{"formula": "homogeneous gas reaction in which TaI5 and TiCl4 swap ligands to yield TaClI4 and TiCl3I", "xc": "transition-state theory with Eckart tunneling on r²SCAN-D4//ωB97X-D3(BJ)", "remark": "not checked against measurements; overstated, as the saddle lies below the reactants", "log10 of the rate constant in cm³ molecule⁻¹ s⁻¹ (100 °C, high-pressure limit)": -16.3, "log10 of the rate constant in cm³ molecule⁻¹ s⁻¹ (200 °C, high-pressure limit)": -16.2, "log10 of the rate constant in cm³ molecule⁻¹ s⁻¹ (300 °C, high-pressure limit)": -16.1, "log10 of the rate constant in cm³ molecule⁻¹ s⁻¹ (400 °C, high-pressure limit)": -16.0}
{"formula": "amorphous In-Zn oxide (In:Zn = 1:3)", "case": "O atom (bonded to 1 In and 3 Zn; 2.36 Å from the defect) at interstitial H (charge -1; as H on metal; nearest metals Zn at 1.6 Å, Zn at 1.9 Å, In at 2.2 Å, Zn at 3.0 Å and Zn at 3.1 Å)", "xc": "HSE06 on r²SCAN geometries", "remark": "such values missed their lab check; a learned potential made the glass; usually not the lowest form at this charge", "quadrupole coupling C_Q of ¹⁷O [MHz]": 2.62}